First-principles data

HSE06 + SOC gives valence-band holes in Ga₅As₃S₃ (Pmm2) a Seebeck coefficient S at T = 600 K and doping concentration 1e+18 cm⁻³ of 500 μV K⁻¹, a Seebeck coefficient S at T = 600 K and doping concentration 1e+19 cm⁻³ of 302 μV K⁻¹ and a Seebeck coefficient S at T = 600 K and doping concentration 1e+20 cm⁻³ of 116 μV K⁻¹. HSE06 + SOC predicts that holes in Cd2Ru(CN)6 (P-31m) has a Seebeck coefficient S at T = 600 K and doping concentration 1e+18 cm⁻³ of 725 μV K⁻¹, a Seebeck coefficient S at T = 600 K and doping concentration 1e+19 cm⁻³ of 527 μV K⁻¹, a Seebeck coefficient S at T = 600 K and doping concentration 1e+20 cm⁻³ of 333 μV K⁻¹ and a Seebeck coefficient S at T = 600 K and doping concentration 1e+21 cm⁻³ of 161 μV K⁻¹. r2SCAN + SOC predicts that n-type conduction in In₃SiF₇ (Cm) has a Seebeck coefficient S at T = 600 K and doping concentration 1e+18 cm⁻³ of -612 μV K⁻¹, a Seebeck coefficient S at T = 600 K and doping concentration 1e+19 cm⁻³ of -414 μV K⁻¹, a Seebeck coefficient S at T = 600 K and doping concentration 1e+20 cm⁻³ of -221 μV K⁻¹ and a Seebeck coefficient S at T = 600 K and doping concentration 1e+21 cm⁻³ of -72 μV K⁻¹. r2SCAN + SOC predicts that holes in CdSeO4 (Pmn21) has a Seebeck coefficient S at T = 600 K and doping concentration 1e+18 cm⁻³ of 872 μV K⁻¹, a Seebeck coefficient S at T = 600 K and doping concentration 1e+19 cm⁻³ of 674 μV K⁻¹, a Seebeck coefficient S at T = 600 K and doping concentration 1e+20 cm⁻³ of 475 μV K⁻¹ and a Seebeck coefficient S at T = 600 K and doping concentration 1e+21 cm⁻³ of 279 μV K⁻¹. r2SCAN + SOC gives electrons in Ti(IO3)4 (P-1) a Seebeck coefficient S at T = 600 K and doping concentration 1e+18 cm⁻³ of -623 μV K⁻¹, a Seebeck coefficient S at T = 600 K and doping concentration 1e+19 cm⁻³ of -426 μV K⁻¹, a Seebeck coefficient S at T = 600 K and doping concentration 1e+20 cm⁻³ of -241 μV K⁻¹ and a Seebeck coefficient S at T = 600 K and doping concentration 1e+21 cm⁻³ of -108 μV K⁻¹. r2SCAN + SOC predicts that holes in CdAl4Sb4S (R3m) (remark: The undoped crystal's own electrons and holes change the coefficient by 10 μV/K or more up to 10¹⁸ per cm³ at 900 K, and the second set's often at heavier doping and lower temperature too. Those values hang on the gap, and on giving electrons and holes the same relaxation time. r2SCAN usually makes a gap too narrow. HSE06 gives these bands a gap of 1.14 eV) has a Seebeck coefficient S at T = 600 K and doping concentration 1e+18 cm⁻³ of 449 μV K⁻¹, a Seebeck coefficient S at T = 600 K and doping concentration 1e+19 cm⁻³ of 255 μV K⁻¹, a Seebeck coefficient S at T = 600 K and doping concentration 1e+20 cm⁻³ of 106 μV K⁻¹ and a Seebeck coefficient S at T = 600 K and doping concentration 1e+21 cm⁻³ of 49 μV K⁻¹. HSE06 + SOC predicts that valence-band holes in ordered CdTe₀.₇₅Se₀.₂₅ (Pmm2) has a Seebeck coefficient S at T = 600 K and doping concentration 1e+18 cm⁻³ of 558 μV K⁻¹, a Seebeck coefficient S at T = 600 K and doping concentration 1e+19 cm⁻³ of 363 μV K⁻¹, a Seebeck coefficient S at T = 600 K and doping concentration 1e+20 cm⁻³ of 188 μV K⁻¹ and a Seebeck coefficient S at T = 600 K and doping concentration 1e+21 cm⁻³ of 55 μV K⁻¹. HSE06 + SOC gives valence-band holes in Cs₂Pt (P6₃/mmc) (remark: The holes are so heavy that they may hop rather than move in bands, which the calculation assumes) a Seebeck coefficient S at T = 600 K and doping concentration 1e+18 cm⁻³ of 865 μV K⁻¹, a Seebeck coefficient S at T = 600 K and doping concentration 1e+19 cm⁻³ of 667 μV K⁻¹, a Seebeck coefficient S at T = 600 K and doping concentration 1e+20 cm⁻³ of 469 μV K⁻¹ and a Seebeck coefficient S at T = 600 K and doping concentration 1e+21 cm⁻³ of 273 μV K⁻¹. r2SCAN + SOC predicts that n-type conduction in Ag₂InBS₄ (I-4) has a Seebeck coefficient S at T = 600 K and doping concentration 1e+18 cm⁻³ of -383 μV K⁻¹, a Seebeck coefficient S at T = 600 K and doping concentration 1e+19 cm⁻³ of -196 μV K⁻¹ and a Seebeck coefficient S at T = 600 K and doping concentration 1e+20 cm⁻³ of -64 μV K⁻¹. r2SCAN + SOC gives valence-band holes in Sr₂MgSbAs (Cmc2₁) a Seebeck coefficient S at T = 600 K and doping concentration 1e+18 cm⁻³ of 575 μV K⁻¹, a Seebeck coefficient S at T = 600 K and doping concentration 1e+19 cm⁻³ of 379 μV K⁻¹, a Seebeck coefficient S at T = 600 K and doping concentration 1e+20 cm⁻³ of 197 μV K⁻¹ and a Seebeck coefficient S at T = 600 K and doping concentration 1e+21 cm⁻³ of 65 μV K⁻¹. HSE06 + SOC predicts that electrons in SrSi(AsO4)2 (C2/m) has a Seebeck coefficient S at T = 600 K and doping concentration 1e+18 cm⁻³ of -485 μV K⁻¹, a Seebeck coefficient S at T = 600 K and doping concentration 1e+19 cm⁻³ of -290 μV K⁻¹ and a Seebeck coefficient S at T = 600 K and doping concentration 1e+20 cm⁻³ of -118 μV K⁻¹. HSE06 + SOC gives valence-band holes in CaS₂O₃·6H₂O (P-1) (remark: The holes are so heavy that they may hop rather than move in bands, which the calculation assumes) a Seebeck coefficient S at T = 600 K and doping concentration 1e+18 cm⁻³ of 813 μV K⁻¹, a Seebeck coefficient S at T = 600 K and doping concentration 1e+19 cm⁻³ of 615 μV K⁻¹, a Seebeck coefficient S at T = 600 K and doping concentration 1e+20 cm⁻³ of 416 μV K⁻¹ and a Seebeck coefficient S at T = 600 K and doping concentration 1e+21 cm⁻³ of 213 μV K⁻¹. r2SCAN + SOC gives electrons in CaB5O7F3 (Cmc21) a Seebeck coefficient S at T = 600 K and doping concentration 1e+18 cm⁻³ of -524 μV K⁻¹, a Seebeck coefficient S at T = 600 K and doping concentration 1e+19 cm⁻³ of -327 μV K⁻¹, a Seebeck coefficient S at T = 600 K and doping concentration 1e+20 cm⁻³ of -147 μV K⁻¹ and a Seebeck coefficient S at T = 600 K and doping concentration 1e+21 cm⁻³ of -17 μV K⁻¹. r2SCAN + SOC gives valence-band holes in AlAsO₃ (R-3) a Seebeck coefficient S at T = 600 K and doping concentration 1e+18 cm⁻³ of 630 μV K⁻¹, a Seebeck coefficient S at T = 600 K and doping concentration 1e+19 cm⁻³ of 433 μV K⁻¹, a Seebeck coefficient S at T = 600 K and doping concentration 1e+20 cm⁻³ of 243 μV K⁻¹ and a Seebeck coefficient S at T = 600 K and doping concentration 1e+21 cm⁻³ of 94 μV K⁻¹. r2SCAN + SOC gives valence-band holes in Ba₄Ta₂WO₁₂ (R3m) (remark: The holes are so heavy that they may hop rather than move in bands, which the calculation assumes) a Seebeck coefficient S at T = 600 K and doping concentration 1e+18 cm⁻³ of 835 μV K⁻¹, a Seebeck coefficient S at T = 600 K and doping concentration 1e+19 cm⁻³ of 637 μV K⁻¹, a Seebeck coefficient S at T = 600 K and doping concentration 1e+20 cm⁻³ of 438 μV K⁻¹ and a Seebeck coefficient S at T = 600 K and doping concentration 1e+21 cm⁻³ of 238 μV K⁻¹. r2SCAN + SOC predicts that valence-band holes in cubic CsSnCl₃ (remark: The undoped crystal's own electrons and holes change the coefficient by 10 μV/K or more up to 10¹⁸ per cm³ at 900 K, and the second set's often at heavier doping and lower temperature too. Those values hang on the gap, and on giving electrons and holes the same relaxation time. r2SCAN usually makes a gap too narrow. HSE06 gives these bands a gap of 0.81 eV) has a Seebeck coefficient S at T = 600 K and doping concentration 1e+18 cm⁻³ of 272 μV K⁻¹ and a Seebeck coefficient S at T = 600 K and doping concentration 1e+19 cm⁻³ of 115 μV K⁻¹.